Calculated properties

Ba2 Ga1 Se3 in Immm by r²SCAN => formation enthalpy -1.63 eV per atom
Ca1 Cu1 Mn1 Se4 Zn1 in P3m1 by r²SCAN => formation enthalpy -1.04 eV per atom
Zn3GaN3 in Cm by r²SCAN => formation enthalpy -0.09 eV per atom
C4 N8 Ti3 in P6<sub>3</sub>/mmc by r²SCAN => formation enthalpy -0.51 eV per atom
PrMn2Si2 in I4/mmm by r²SCAN => formation enthalpy -0.61 eV per atom
B1 Co1 Mn1 in Fmmm by r²SCAN => formation enthalpy -0.22 eV per atom
Cl4 Cu3 Te4 in Cmce by optB86b-vdW => formation enthalpy -0.39 eV per atom
Mg1 Si5 in P31m by GGA-PBEsol => formation enthalpy 0.00 eV per atom
Ge3 N4 Y2 in I-4m2 by r²SCAN => formation enthalpy -0.75 eV per atom
TiMo2In in P4/nmm by r²SCAN => formation enthalpy -0.11 eV per atom
Al2 Au1 Cr1 in Cmmm by r²SCAN => formation enthalpy -0.33 eV per atom
Ge3 In1 N3 in Pm by r²SCAN => formation enthalpy -0.05 eV per atom
Fe3 Lu2 Ru1 in P6<sub>3</sub>/mmc by r²SCAN => formation enthalpy -0.18 eV per atom
Bi1 Se6 Sr1 Y2 in P1 by r²SCAN => formation enthalpy -1.66 eV per atom
Ni5Zn in P63/mcm by r²SCAN => formation enthalpy -0.05 eV per atom
Cu1 Si2 W1 in P6<sub>3</sub>/mmc by r²SCAN => formation enthalpy 0.09 eV per atom